DFT results

When CaMg₂P₂ (space group No. 164) (at 300 kelvin) is calculated with r²SCAN, the frequency below which heat is carried in 100 nm grains (50%) is 119 cm-1 and the frequency below which heat is carried in 100 nm grains (90%) is 214 cm-1.